Task: estimate the DFT (r2SCAN) result for CrRh2 (space group C2/m).
Answer: ΔE_f -0.08 eV per atom

Q: What does DFT-PBEsol give for CaP2O6 (space group C2/m)?
A: The ρ is 2.744 g/cm^3, the average nearest-neighbour interatomic distance is 1.608 angstrom, the lattice parameter a is 10.76 angstrom, the b-axis lattice constant is 3.731 angstrom, the cell parameter along the c axis is 6.098 angstrom and the conventional unit cell angle β is 101.7 °.
When CaP2O6 (tetragonal) is measured, the density is 2.82 g/cm³.